{"compound": "gaseous Mo(NtBu)2H", "system": "name: bis(tert-butylimido)hydridomolybdenum", "method": "G0W0@ωB97X-D3(BJ)//ωB97X-D3(BJ)", "remark": "not checked against measurements", "binding energy of occupied level 7, counted from the highest, with levels of like energy grouped [eV]": 10.3, "binding energy of occupied level 8, counted from the highest, with levels of like energy grouped [eV]": 10.8, "binding energy of occupied level 9, counted from the highest, with levels of like energy grouped [eV]": 11.9, "binding energy of occupied level 10, counted from the highest, with levels of like energy grouped [eV]": 12.3, "binding energy of occupied level 11, counted from the highest, with levels of like energy grouped [eV]": 12.7, "binding energy of occupied level 12, counted from the highest, with levels of like energy grouped [eV]": 12.9}
{"compound": "α-Al2O3", "space_group": "R-3c", "system": "Ir replacing Al, charge +1, spin 1/2, about C3 symmetry, nucleus: O with 3 Al at 1.85 to 2.01 Å and 1 Ir at 1.97 Å, 1.97 Å from the atom with the most spin, mean of 3 alike", "method": "r2SCAN on HSE06 geometries", "remark": "in a test radical the isotropic part was over 25% off the all-electron value", "isotropic part of the ¹⁷O hyperfine tensor [MHz]": -9.88, "anisotropic part b of the ¹⁷O hyperfine interaction (A∥ = a_iso + 2b) [MHz]": -10.2}
{"compound": "Si(100)-(2×1), with one H on each dimer atom", "system": "those unreacted Si-H bonds that were held in place (7 per cell) around the step Si-H* + SiPh(OMe)3 → Si-SiPh(OMe)2* + MeOH, 1.2 nm² cell", "method": "finite-field PBEsol", "remark": "not checked against measurements; the product may have lower forms; each bond is taken as a local mode", "total IR intensity of their stretching modes after the reaction step (electric field normal to the surface) [km/mol]": 70}
{"compound": "amorphous In-Ga oxide (In:Ga = 2:1)", "system": "O atom (bonded to 1 In and 2 Ga at 1.85 to 2.08 Å), defect-free, quenched sample 5", "method": "DFT-r2SCAN", "remark": "such values missed their lab check; a learned potential made the glass", "¹⁷O quadrupole coupling constant (C_Q) [MHz]": 4.39, "electric-field-gradient (EFG) asymmetry η": 0.51}